compound	space group	method	formation energy [eV per atom]	lab value
Li2WN2	P63/mmc, #194	r²SCAN	-0.80	-
ZnHfTa2O8	P2, #3	HSE	-2.89	-
Ag2GeS3	Cc, #9	r2SCAN+rVV10	-0.29	Ag2GeS3 (Cmc21): formation enthalpy = -198 kJ/mol (298 K, EMF)
W2ReRh3	Pmma, #51	r²SCAN	-0.18	-